Calculated properties

According to HSE06-D3(BJ)//r²SCAN+rVV10, the etch step (*Si)(*SiH)Si(OH)2 + H2O(g) → (*SiH)Si(OH)3 + *SiH (H2O breaking the Si-Si back bond; once the site has reacted with 1 H2O) on Si(110), with one H on each top Si atom (1.25 nm² cell) (remark: not checked against measurements) has an energy of adsorption before reaction (negative = favourable) of -0.47 eV and an E_rxn (product minus isolated reactants) of -1.37 eV.
At the r²SCAN+rVV10 level, the etch step (*Ge)2(*GeF)GeF + HCl(g) → (*Ge)2GeClF + *GeHF (HCl breaking the Ge-Ge dimer bond) on dimerized Ge(100)-(2×1) with one terminal Ge-F bond per dimer atom (supercell cross-section 1.28 nm²) (remark: not checked against measurements) shows an energy of adsorption before reaction (negative = favourable) of -0.36 eV and an E_rxn (product minus isolated reactants) of -1.10 eV.